[DFT (r2SCAN)] CrB-type ScSi, (101) slab: surface energy = 1.32 J/m²
[DFT (r2SCAN)] Ti₃HfSi₄ in Pm, (210) slab: surface energy = 1.58 J/m²
[DFT (r2SCAN)] CoYSi₂ in P6₃/mmc, (112̄4) slab, nonmagnetic calculation: surface energy = 1.79 J/m²
[DFT (r2SCAN)] L12 AgCu₃ in Pm3̄m, (221) slab: surface energy = 1.43 J/m²
[DFT (r2SCAN)] Al₇Au₃Ca in R3̄c, (112̄3) slab: surface energy = 1.13 J/m²
[DFT (r2SCAN)] Zr₂NiN₃ in P2₁/m, (102̄) slab: surface energy = 1.40 J/m²
[DFT (r2SCAN)] TaWC2 in P63/mmc, (10-11) surface: surface energy = 2.25 J/m²
[DFT (r2SCAN)] Os₁₀Ta₃Hf₂Sc₅ in I4/mmm, (114) slab: surface energy = 3.17 J/m²